Calculated properties

crystal & symmetry & theory & width of the hyperbolic region [eV] & mean interband ε″ (800–2500 nm) \\
\hline
Cu$_3$Pd$_2$Y$_2$ & C2/m & r²SCAN & 0.00 & 45 \\
Sc3Te2S2 & C2/m & r²SCAN & 0.10 & 5.1 \\
AlRhTh & P$\bar{6}$2m & r²SCAN & 0.00 & 44 \\
Ag$_5$Y$_3$Zn$_6$ & Immm & r²SCAN & 0.00 & 50 \\
Hf$_3$Ni$_2$Zn & P4/mmm & r²SCAN & 0.00 & 38 \\
Ca$_2$Mg$_3$Ni$_2$ & C2/m & r²SCAN & 0.00 & 34 \\
AsP$_2$Pd$_8$ & C2/m & r²SCAN & 0.00 & 34 \\
Zr6GaSn2 & P-62m & r²SCAN & 0.00 & 27 \\